Computed values

At the r2SCAN meta-GGA level, CaSi(PO4)2 (space group C2/m) shows a mean Bader charge (Ca) of 1.70 e, a mean Bader charge (Si) of 3.38 e, a mean Bader charge (P) of 3.90 e and a mean Bader charge (O) of -1.61 e. According to r2SCAN meta-GGA, WRh9Ga2 (space group P4/mmm) has an energy of formation of -0.31 eV per atom. At the r2SCAN meta-GGA level, Cu3Ag4 (space group #107) shows an energy of formation of 0.08 eV per atom. According to r2SCAN meta-GGA, fresnoite-type barium titanium germanate (space group #100) has a bulk over shear modulus of 5.48, a longitudinal sound speed of 4.50 km/s, a transverse sound speed of 1.73 km/s, a mean sound speed of 1.96 km/s, a Debye temperature of 232 K and a minimum lattice thermal conductivity of 0.70 W/(m K). At the HSE06 hybrid DFT level, Rb6AuBr5 (space group C2/m) shows a computed least direct gap of 4.52 eV, a computed band gap with spin-orbit coupling of 4.43 eV and a computed least direct gap with spin-orbit coupling of 4.44 eV. At the r2SCAN meta-GGA level, Fe3PdAs8 (space group #10) shows an energy of formation of -0.18 eV per atom. According to r2SCAN+rVV10, C20H18F4N2NiO6 (space group #2) has an elastic constant (C11) of 20.8 GPa, an elastic constant (C12) of 15.0 GPa, an elastic constant (C13) of 19.3 GPa, an elastic constant (C22) of 25.6 GPa, an elastic constant (C23) of 19.4 GPa and an elastic constant (C33) of 30.8 GPa. At the HSE06 hybrid DFT level, AcNbO4 (space group #88) shows a computed least direct gap of 6.07 eV, a computed band gap with spin-orbit coupling of 6.01 eV and a computed least direct gap with spin-orbit coupling of 6.07 eV.